{"compound": "Ba-Mg-Au compound Ba3MgAu4", "space_group": "Cmcm", "system": "compare: mixture", "method": "BEEF-vdW against the same mixture relaxed again", "E(compound) − E(competing-phase mixture) in BEEF-vdW [meV per atom]": 13}
{"compound": "BaCu2Mg2P4Sr2(11-21) surface", "space_group": "P-3", "method": "r²SCAN", "valence band maximum below the vacuum level [eV]": 3.3}